First-principles data

A Bi_Te center in a sheet of Si2Te (1 of 8 replaced) was studied in PBEsol+D3 (remark: doubtful), where its electron work function equals 3.9 eV.

The (001) surface of Mg5Pt6In (space group Immm) (18.8 Å film) was studied in PBEsol, where its electron work function equals 4.2 eV.

The (110) surface of Ca5Ag (space group P4/mmm) (5.3 Å thick layer) was studied in PBEsol, where its electron work function equals 2.7 eV.

Within LDA, the (110) surface of NiCu2Zn3 (space group P4/mmm) (7.5 Å film) is found to have an electron work function of 4.2 eV.

Within r²SCAN+D3(BJ), the (001) surface of Mg2Zr2Zn (space group I4/mmm) (10.3 Å thick layer) is found to have an electron work function of 2.9 eV.

The (100) surface of La3Mn2N5 (space group Immm) (3.6 Å thick layer) was studied in LDA (remark: not the ground state), where its electron work function equals 2.0 eV.

Within r²SCAN+rVV10+SOC, the (100) surface of CaAgCuSi2 (space group I-4m2) (8.2 Å thick layer) is found to have an electron work function of 4.0 eV.

Within vdW-DF-C09, a (101)-oriented film of RuIrCu (≈10-Å-thick layer) is found to have an electron work function of 4.7 eV.

Within BEEF-vdW, the (11-20) surface of VMoC (space group P3m1) (5.9 Å thick layer) is found to have an electron work function of 4.2 eV.

Within revTPSS, the (10-10) surface of CaSb (space group P63/mmc) (8.2 Å film) is found to have an electron work function of 2.9 eV.

Within PBEsol, a (10-10)-oriented film of Nb6CN2 (thickness t ≈ 9 Å (ordered-cell indices), W substitution at the outermost Nb sites) is found to have an electron work function of 4.5 eV.

Within PBEsol, a (001)-oriented film of RhPt3In (thickness ≈ 8 Å, indexed as {110} in the underlying tetragonal cell) is found to have an electron work function of 5.1 eV.

Within PBEsol, a (100)-oriented film of Hf5In2 (film thickness ~13 Å, {211}-oriented with respect to the parent cubic axes) is found to have an electron work function of 3.8 eV.

Within r²SCAN, the (11-20) surface of Co2AgAl4 (space group R-3m) (7.0 Å thick layer) (remark: doubtful) is found to have an electron work function of 4.2 eV.

The (100) surface of In5Al (space group Cmmm) (10.1 Å film) was studied in r²SCAN+SOC (remark: doubtful), where its electron work function equals 3.9 eV.

Within r²SCAN, the (100) surface of WRu3 (space group I4/mmm) (7.6 Å thick layer) is found to have an electron work function of 4.6 eV.

The (100) surface of CaPd2GeSi (space group I4mm) (6.3 Å film) was studied in HSE06, where its electron work function equals 3.9 eV.

Within r²SCAN, the (100) surface of CaMnRhP2 (space group I-4m2) (7.9 Å thick layer) (remark: doubtful) is found to have an electron work function of 3.9 eV.

Within BEEF-vdW, the (100) surface of MgPt5Pd2 (space group I4/mmm) (7.8 Å film) is found to have an electron work function of 5.2 eV.

Within HISS, the (010) surface of HfTiNi2 (space group P21/m) (7.9 Å thick layer) is found to have an electron work function of 4.1 eV.

A (110)-oriented film of Cu8Sb (≈11-Å-thick layer) was studied in LDA, where its electron work function equals 4.6 eV.

The (110) surface of MnCo3B2 (space group Fmm2) (7.2 Å film) was studied in HSE03, where its electron work function equals 4.2 eV.

Within optB86b-vdW, the (10-10) surface of Hf3Ti3Ge2Si (space group P-62m) (12.1 Å thick layer) is found to have an electron work function of 3.9 eV.

Within HSE06, the (100) surface of HfZr5C4 (space group C2/m) (6.9 Å film) (remark: doubtful) is found to have an electron work function of 3.0 eV.

Within MS-B86bl, an ultrathin sheet of PtV2Te6 is found to have an electron work function of 4.9 eV.

Within WC, the (110) surface of MoNi2Al (space group P4/mmm) (7.6 Å thick layer) is found to have an electron work function of 4.3 eV.

Within PBEsol, the (10-10) surface of La4AuAg2Ga (space group R-3m) (7.6 Å thick layer) is found to have an electron work function of 3.0 eV.

Within LDA, the (100) surface of TaWMo2 (space group Immm) (11.1 Å thick layer) is found to have an electron work function of 4.4 eV.

The (110) surface of Ir3Ni (space group Pmmm) (8.7 Å thick layer) was studied in r²SCAN, where its electron work function equals 5.4 eV.

The (100) surface of CeRh2Ge2 (space group I4/mmm) (4.1 Å thick layer) was studied in LDA, where its electron work function equals 4.3 eV.

The (100) surface of Pt7Ag5 (space group P2/m) (5.9 Å thick layer) was studied in HSE06, where its electron work function equals 5.2 eV.

The (110) surface of IrNiO4 (space group I41md) (4.4 Å thick layer) was studied in PBEsol, where its electron work function equals 6.4 eV.